r²SCAN+rVV10 gives Ag2CdSn3Se8 (space group R-3m) a bulk modulus B_0 of 60 GPa.
r²SCAN+rVV10 gives Y2Ti2O5S2 (space group I4/mmm) a net magnetization of 0.00 Bohr magnetons per atom.
r²SCAN+rVV10 predicts that La2NiS (space group Cmcm) has a calculated E_g of 0.00 eV.
r2SCAN gives LaY (space group R3m) a largest atomic magnetic moment of 0.36 Bohr magnetons, a magnetisation μ_0M of 0.02 T and a modulus of the electron spin polarization P(E_F) of 14 %.
an optimally tuned hybrid (PBE-based, with a spin-orbit correction) predicts that NaSrHfSbO6 (space group F-43m) has a calculated lowest direct band gap minus fundamental band gap from the optimally tuned hybrid of 0.00 eV.
r²SCAN+rVV10 gives Mg3Hg12RuSe16 (space group Cm) a theoretical density of 7.20 g/cm3, a formation energy with respect to competing phases of 114 meV/atom, an atomization energy per atom of 2.40 eV per atom and a DOS at the Fermi level of 0.07 per eV per atom.
HSE06 gives Ca2Sb2O5 (space group P21/m) a formation energy from the elements of -2.16 eV per atom.
r2SCAN predicts that Fe6CoAl (space group R3m) has a net magnetization of 2.12 Bohr magnetons per atom.
r2SCAN predicts that CaAsI (space group P21/m) has a bulk modulus B_0 of 21 GPa.
r2SCAN gives carbon at an interstitial site in NaCl-type InP (remark: sensitive to the k-mesh) a binding energy E_b of one inserted C atom of -1.76 eV.
r2SCAN gives FePd9Ga2 (space group P4/mmm) a theoretical density of 10.95 g/cm3, a formation energy with respect to competing phases of 44 meV/atom, an atomization energy per atom of 4.29 eV per atom and a DOS at the Fermi level of 0.72 per eV per atom.
r²SCAN+rVV10 predicts that TiMo3Sb4O4F36 (space group P1) has a G of 10 GPa and an E-modulus of 25 GPa.
r2SCAN gives Ag2BiO3(101) surface (space group Pnn2) a surface energy per unit area of 0.62 J m⁻².
r2SCAN gives VMoC (space group P3m1) (no spin) an average volume per atom of 11.6 Å³/atom.
r2SCAN gives Ti2NbSn (space group Fm-3m) an average volume per atom of 17.8 Å³/atom.
r2SCAN predicts that Sc2Ir5SiB2 (space group P4/mbm) has a theoretical density of 13.94 g/cm3, a formation energy with respect to competing phases of -24 meV/atom, an atomization energy per atom of 7.00 eV per atom and a DOS at the Fermi level of 0.24 per eV per atom.
r²SCAN+rVV10 gives La16RePd15Sb32(001) surface (space group I-42m) a surface energy per unit area of 1.07 J m⁻².
G0W0@r²SCAN, with the vacuum from r²SCAN predicts that Sc4Ti3O12(01-2) surface (space group P-1) has an ionisation energy of the most stable surface (G₀W₀) of 7.97 eV and a G0W0 electron affinity of the most stable surface of 3.23 eV.
r2SCAN predicts that Sc4Ru3Ga (space group R-3m) has an average volume per atom of 16.8 Å³/atom.
r2SCAN gives Mg9Sn5 (space group P63/m) a theoretical density of 4.03 g/cm3, a formation energy with respect to competing phases of 46 meV/atom, an atomization energy per atom of 2.47 eV per atom and a DOS at the Fermi level of 0.05 per eV per atom.
r2SCAN gives V2Mo2C3 (space group C2/m) a bulk modulus B_0 of 254 GPa.
PBEsol gives Sc2Ti2N3 (space group C2/m) a formation energy from the elements of -1.72 eV per atom.
r2SCAN gives CaNi2Zn3 (space group P6/mmm) a G of 40 GPa and an E-modulus of 105 GPa.
r2SCAN predicts that RuPt8 (space group I4/mmm) has a G of 81 GPa and an E-modulus of 221 GPa.
r2SCAN predicts that Sc2CoGa8 (space group P4/mmm) has a net magnetization of 0.00 Bohr magnetons per atom.
LDA gives LaAg (space group Pm-3m) a G of 14 GPa and an E-modulus of 39 GPa.
r2SCAN gives Ca2Pt4GaGe3 (space group P-4m2) a net magnetization of 0.00 Bohr magnetons per atom.
r2SCAN predicts that Ni5Pt4 (space group I4/mmm) has a formation energy from the elements of -0.10 eV per atom.
derived from HSE06, and from the study of self-trapping (r²SCAN+rVV10, with the carrier's self-interaction removed), with any spin-orbit correction predicts that Rb2SiS3 (space group C2/m) has a calculated band gap (including any spin-orbit correction) minus the self-trapped hole level depth of 2.68 eV.
HSE06 gives Ge2Sb2Se5 (space group P-3m1) a calculated smallest valence-to-conduction band separation at the same k-point of 0.46 eV and a bandgap calculated with spin–orbit coupling (SOC) of 0.39 eV.
r2SCAN gives Zr4BN3 (space group C2/m) (treated as non-magnetic) a theoretical density of 6.84 g/cm3, an atomization energy per atom of 7.06 eV per atom and a DOS at the Fermi level of 0.263 per eV per atom.
RPBE gives the (112) surface of Mn3Fe3Ga2 (space group Pmmm) an adsorption energy of atomic hydrogen at the GGA-RPBE level of -0.808 eV.